First-principles data

formula, symmetry, case, method, remark, result
Y2Ni4GeSb3, P-4m2, "Bi_Sb (4-fold site), 1 out of 12", r2SCAN+SOC, -, density of states within about 0.4 eV of the Fermi level 0.468 states/eV per atom
Ir4In3Sn3, P2/m, -, OFR2, doubtful: it includes the strain energy of another functional's geometry, formation energy -0.22 eV/atom
MgNi2AsO6, R3, "Co substituting for Ni (site 2 of 2), 1 in 8", r2SCAN, -, lattice constant a 4.917 Å; lattice constant c 13.55 Å; mean distance from the doped site to its 6 nearest neighbours 1.909 Å; change in volume per atom -0.253 %
TaNbCu3Al3, P4mm, "Va_Cu^{0} (next to 4 Al, 4 Cu and 4 Nb), 32-site supercell", HSE06, -, density of states within about 0.4 eV of the Fermi level 0.388 states/eV per atom